Calculations on Na_La in double perovskite MgLa2GeO6 (1 in every 8 substituted) with HSE06 yield a calculated widest gap near the Fermi level of 5.965 eV, a calculated gap between filled and empty levels of 0.000 eV, a net spin moment of the cell of 2 μB and a largest spin moment on one atom of 0.225 μB.

Calculations on neutral v_Mg in MgIn2HfO6 [R3, No. 146] (40-atom simulation cell) with HSE06 yield a calculated widest gap near the Fermi level of 2.869 eV, a calculated gap between filled and empty levels of 0.346 eV, a net spin moment of the cell of 2 μB and a largest spin moment on one atom of 0.354 μB.

Calculations on CaSc2O4 [I41/amd, No. 141] with vdW-DF-cx yield a calculated widest gap near the Fermi level of 3.752 eV and a calculated gap between filled and empty levels of 3.752 eV.

Experiment gives ZnS (F-43m) a band gap of 3.6 eV (sphalerite). Calculations on zinc-blende ZnS with HSE06 yield a calculated widest gap near the Fermi level of 3.385 eV and a calculated gap between filled and empty levels of 3.385 eV.

Calculations on H_O (site 1 of 2) in MgMn2SnO6 [R3, No. 146] (1 in every 24 substituted) with r²SCAN+rVV10 yield a calculated widest gap near the Fermi level of 0.797 eV and a calculated gap between filled and empty levels of 0.797 eV.

When undoped Mg2SiO4 (forsterite, Pnma) is measured, the band gap is 8.7 eV (300 K, normal-incidence specular reflectance). Calculations on Sn_Si in Mg2SiO4 [Cmc21, No. 36] (1 in every 6 substituted) with HSE06 yield a calculated widest gap near the Fermi level of 6.013 eV and a calculated gap between filled and empty levels of 6.013 eV.

Calculations on S substituting for Cl in ThSe2Cl2 [C2/m] (1 in 12) with HSE06+D3(BJ) yield a calculated widest gap near the Fermi level of 1.098 eV, a calculated gap between filled and empty levels of 0.479 eV, a net spin moment of the cell of 1 μB and a largest spin moment on one atom of 0.129 μB.

Calculations on Zn substituting for Al in BaSr2AlO4F [I4/mcm] (1 in 4) with DD-r²SCANH (remark: doubtful: the run may have ended in a false, metastable or unconverged electronic or spin state) yield a calculated widest gap near the Fermi level of 5.787 eV and a calculated gap between filled and empty levels of 0.000 eV.

Calculations on neutral Li_i in TeI4 [P-1, No. 2] (30-atom simulation cell) with rVV10 yield a calculated widest gap near the Fermi level of 0.949 eV and a calculated gap between filled and empty levels of 0.000 eV.

Experimentally, undoped ZnSe0.5Te0.5 (alloy, F-43m) has a band gap of 2.12 eV. With LDA, we obtain for Bi_Te (site 2 of 3) in Zn2SeTe [Cm, No. 8] (1 in every 9 substituted) a calculated widest gap near the Fermi level of 0.277 eV and a calculated gap between filled and empty levels of 0.000 eV.

With r²SCAN+D3(BJ), we obtain for BiSb3Se4Te2 [P1] a calculated widest gap near the Fermi level of 0.730 eV and a calculated gap between filled and empty levels of 0.730 eV.

With HISS+SOC, we obtain for S substituting for Te (next to 6 Pb) in Pb2CdSeTe2 [P3m1] (1 in 8) (remark: doubtful: this method may have relaxed the cell to another structure than the given one) a calculated widest gap near the Fermi level of 0.705 eV and a calculated gap between filled and empty levels of 0.705 eV.